## surface-hydroxylated m-ZrO2(-111) (4.5 OH_br/nm²), surface Zr atom (bonded to 6 O, and to O of the adsorbate; 1.6 Å below the adsorbate-free surface's top heavy atom) beside intact adsorbed butanal, coverage 0.75 per nm²
HSE06 ΔSCF on r²SCAN+rVV10 geometries results
remark: its lab check passed, but had no case like this; a bond of the surface opens; less sure for a transition metal in a compound
ΔE_B(Zr 3d5/2) relative to the substrate line: -0.06 eV

## hydroxylated (-111) surface of monoclinic HfO2 (2.3 terminal OH/nm², 2.3 bridging OH/nm², 2.3 H2O/nm²), Zr atom (in C6H18N3Zr; bonded to 3 N, and to 2 O of the surface) of the adsorbed product of the step O-H* + Zr(NMe2)4 → O-Zr(NMe2)3* + HNMe2, coverage 0.76 per nm²
HSE06 ΔSCF on r²SCAN+rVV10 geometries results
remark: not checked against measurements; the product may have lower forms; less sure for a transition metal in a compound
ΔBE(Zr 3d5/2) relative to Zr bonded to 4 N in gas-phase Zr(NMe2)4: 0.73 eV